We ran r²SCAN+rVV10 on P21/c Hf0.5Zr0.5O2 with 6.25% of the cations replaced by Ca, charge-balanced by O vacancies at 3.12% site concentration (on a (001) polar-phase template at 0% epitaxial strain, in its own energetically favored orientation, one Hf15Zr15Ca2O62 quasirandom configuration) (remark: not checked against measurements) and found that its εr^S (static, mean) is 18.0, its static κ normal to the film at fixed strain, long axis out-of-plane, 2-fold axis in-plane is 15.4, its direction-averaged optical permittivity is 4.62, its minimum principal value of the static relative permittivity tensor at fixed strain is 15.1, its second-largest principal static permittivity at constant strain is 19.3 and its largest principal static dielectric constant at fixed strain is 19.5. When SrZrO3 with the perovskite structure ((001) film, -2% epitaxial strain, P21/m phase, pseudocubic a ≤ b, monodomain, at constant strain and T = 0 K) is calculated with DFT (LDA) (remark: not checked against measurements), the average static permittivity ⟨εs⟩ is 31.5, the out-of-plane ε(0) is 39.3, the a-axis static dielectric constant is 25.1, the static permittivity εb is 30.2 and the static dielectric constant along c is 39.3. We ran hybrid DFT (HSE06) on P21/c Hf0.5Zr0.5O2 with 3.12% of the cations replaced by Sr, charge-balanced by O vacancies at 1.56% site concentration (zero external stress, random alloy modelled by one Zr16Hf15SrO63 SQS) and found that its εr^S (static, mean) is 18.3, its minimum principal value of the static relative permittivity tensor at fixed strain is 15.6, its second-largest principal static permittivity at constant strain is 19.1 and its largest principal static dielectric constant at fixed strain is 20.3. When P21/c HfO2 with 3.12% of the cations replaced by Mg, charge-balanced by O vacancies at 1.56% site concentration (on a (001) polar-phase template at +1% epitaxial strain, in its own energetically favored orientation, one Hf31MgO63 quasirandom configuration) is calculated with DFT (PBEsol) (remark: not checked against measurements), the εr^S (static, mean) is 18.6, the static κ normal to the film at fixed strain, long axis out-of-plane, 2-fold axis in-plane is 15.5, the direction-averaged optical permittivity is 4.90, the minimum principal value of the static relative permittivity tensor at fixed strain is 15.3, the second-largest principal static permittivity at constant strain is 20.1 and the largest principal static dielectric constant at fixed strain is 20.4.